DFT results

compound & symmetry & functional & ΔH$_{f}$ [eV atom⁻¹] \\
\hline
Sr8Al11MoO24Se2 & P1 & r2SCAN & -3.1 \\
Sc$_{4}$C$_{2}$Se & Cmcm & r2SCAN & -1.0 \\